Simulation summary

Task: estimate the r²SCAN+rVV10 result for BiAlZnTe (R3m, No. 160) (remark: no self-trapped carrier was found).
Answer: hole self-trapping energy 0.00 eV

Task: estimate the r²SCAN result for BiTeO4 (Cc, No. 9).
Answer: hole self-trapping energy 0.31 eV and depth of the self-trapped hole's level 1.46 eV

Q: What does r²SCAN give for CdCu2O4 (I41/a, No. 88) (remark: no self-trapped carrier was found)?
A: The hole self-trapping energy is 0.00 eV.

Task: estimate the r²SCAN result for BiLiGe3Te5 (R3m, No. 160) (remark: no self-trapped carrier was found).
Answer: hole self-trapping energy 0.00 eV

Task: estimate the r²SCAN+rVV10 result for ThOTe (P4/nmm, No. 129) (remark: no self-trapped carrier was found).
Answer: hole self-trapping energy 0.00 eV

Task: estimate the r²SCAN result for cubic perovskite PaRbO3 (remark: no self-trapped carrier was found).
Answer: hole self-trapping energy 0.00 eV

Q: What does r²SCAN give for ZrGe2O6 (P42/mnm, No. 136)?
A: The hole self-trapping energy is 0.347 eV and the depth of the self-trapped hole's level is 1.62 eV.

Q: What does r²SCAN give for monoclinic Ga2Se3 (remark: no self-trapped carrier was found)?
A: The hole self-trapping energy is 0.00 eV.

Q: What does r²SCAN+rVV10 give for α-AgSbS2 (C2/c, No. 15) (remark: no self-trapped carrier was found)?
A: The hole self-trapping energy is 0.00 eV.

Task: estimate the r²SCAN result for In2Ca3O6 (Pbam, No. 55).
Answer: hole self-trapping energy 0.505 eV and depth of the self-trapped hole's level 1.66 eV

Task: estimate the r²SCAN result for ZnLiN (F-43m, No. 216) (remark: no self-trapped carrier was found).
Answer: hole self-trapping energy 0.00 eV

Q: What does r²SCAN+rVV10 give for SrAlSiN3 (Cc) (remark: no self-trapped carrier was found)?
A: The hole self-trapping energy is 0.00 eV.

Task: estimate the r²SCAN+rVV10 result for AuPS4 (P-1, No. 2) (remark: no self-trapped carrier was found).
Answer: hole self-trapping energy 0.00 eV

Task: estimate the r²SCAN result for AgBSe2 (I-42d, No. 122) (remark: no self-trapped carrier was found).
Answer: hole self-trapping energy 0.00 eV

Task: estimate the r²SCAN+rVV10 result for CdMg2Se3 (Cc, No. 9) (remark: no self-trapped carrier was found).
Answer: hole self-trapping energy 0.00 eV

Task: estimate the r²SCAN+rVV10 result for baddeleyite-type NbON (P21/c) (remark: no self-trapped carrier was found).
Answer: hole self-trapping energy 0.00 eV

Q: What does r²SCAN give for Nb2SrRb2O7 (Fmm2, No. 42)?
A: The hole self-trapping energy is 0.69 eV, the depth of the self-trapped hole's level is 1.87 eV and the depth of the level of a hole self-trapped on O is 1.87 eV.

Q: What does r²SCAN give for CdCu2SiSe3S (Pmn21, No. 31) (remark: no self-trapped carrier was found)?
A: The hole self-trapping energy is 0.00 eV.

Task: estimate the r²SCAN result for MoMg3O6 (R-3, No. 148).
Answer: hole self-trapping energy 0.95 eV and depth of the self-trapped hole's level 2.30 eV

Task: estimate the r²SCAN result for PaDyO4 (I41/amd, No. 141).
Answer: hole self-trapping energy 0.051 eV and depth of the self-trapped hole's level 0.90 eV

Task: estimate the r²SCAN result for ordered CuIn0.5Al0.5Se2 (I-4, No. 82) (remark: no self-trapped carrier was found).
Answer: hole self-trapping energy 0.00 eV

Q: What does r²SCAN give for ScNbO4 (C2/c)?
A: The hole self-trapping energy is 0.429 eV and the depth of the self-trapped hole's level is 1.67 eV.

Task: estimate the r²SCAN result for orthorhombic ZnSiN2 (remark: no self-trapped carrier was found).
Answer: hole self-trapping energy 0.00 eV

Q: What does r²SCAN+rVV10 give for In4Ba5Te4S7 (Imm2, No. 44) (remark: no self-trapped carrier was found)?
A: The hole self-trapping energy is 0.00 eV.